Calculated properties

| crystal | symmetry | functional | result |
|---|---|---|---|
| CoPt₂Ni | R3̄m, no. 166 | EAM (force field) | C44 57.26 GPa; Voigt-Reuss-Hill Poisson ratio ν_VRH 0.371; longitudinal sound speed in the polycrystalline material 4.304 km s⁻¹; transverse elastic wave velocity in the polycrystal 1.948 km s⁻¹; θD from the mean sound velocity 279.7 K |
| sodium lanthanum titanate (NaLaTi₂O₆) | R3, no. 146 | evGW@r²SCAN | calculated largest eigenvalue gap in the neighborhood of the Fermi level 4.311 eV; calculated ε(lowest unoccupied) − ε(highest occupied) 4.311 eV |